DFT results

## fergusonite lutetium tantalate (C2/c, No. 15), H_{O} defect (3-fold site), with 6.25% hydrogen
hybrid DFT (HSE06) results
calculated largest gap near E_F: 3.769 eV
calculated gap between the highest occupied and lowest unoccupied levels: 1.774 eV
total magnetization of the cell: 1 Bohr magnetons
highest spin magnetic moment among all atomic sites: 0.671 Bohr magnetons